Crystal; Space group; System; Theory; Remark; Result
Mg5IrPd4; P4/mmm, #123; -; r2SCAN; -; volume 15.5 Å³/atom
Au6AgSn8; R-3, #148; -; r2SCAN; -; "lattice constant a 8.071 Å; lattice constant c 19.18 Å; density 10.31 g/cm³; mean distance to the nearest neighbour 2.802 Å; shortest distance between two atoms 2.743 Å"
Pt4Cu(110) surface; I4/m, #87; 4.3 Å thick film; HSE06; -; work function 5.53 eV
AuCuSn2; R-3; (11-20) surface, 3.7 Å film; r2SCAN+SOC; doubtful: it includes the strain energy of another functional's geometry; surface energy 0.60 J/m2
MgZrRuRh(110) surface; F-43m, #216; 6.7 Å thick film; r2SCAN+D3(BJ)-ATM; -; work function 4.32 eV
TaMoSiC3; P3m1, #156; Ge_C (next to 3 Mo and 1 Ta), 1 of 12 replaced; r2SCAN+SOC; doubtful: the average over energy may be far from the value at the Fermi level itself, and can even change the other way; density of states within about 0.4 eV of the Fermi level 0.307 states/eV per atom
WSTe; Pm; -; PET-OMat-S+D3(BJ) (machine-learned potential); -; volume 21.0 Å³/atom
HfTeHI; R3m, #160; -; rVV10; -; hole mass (harmonic mean over directions) 0.661 m_e
Y2ScIrGa3Ge2; Amm2; -; N12; -; density of states within about 0.4 eV of the Fermi level 0.307 states/eV per atom
La2PTe(11-20) surface; R3m, #160; 12.7 Å thick film; r2SCAN+SOC; -; density of states within about 0.2 eV of the Fermi level 0.512 states/eV per atom
SrIrRh2Ga4(10-10) surface; R-3m, #166; 6.1 Å thick film; BLYP; -; density of states within about 0.2 eV of the Fermi level 0.592 states/eV per atom
Au5Cu2(110) surface; C2/c, #15; 8.9 Å thick film; r2SCAN; -; surface energy 1.04 J/m2
Pb2Sn2SeTe3(100) surface; C2/m, #12; 21.8 Å thick film; r2SCAN; -; "mean distance to the nearest neighbour 3.027 Å; distance between the film's outermost nuclei 22.02 Å; shortest distance between two atoms 2.902 Å"
Ti3NiS6; R-3, #148; -; r2SCAN; -; energy of formation -1.41 eV/atom
Mg4Pd3; R-3, #148; Li_Pd, 1 of 12 replaced; PBEsol; -; substitution energy 1.07 eV
NaTaN2; I-42d; neutral Ta interstitial, 32-atom cell; optB86b-vdW; doubtful: the moment doesn't fit the electron count, so bands are partly filled on this k-mesh; "net spin moment of the cell 0.629 μB; largest spin moment on one atom 0.108 μB"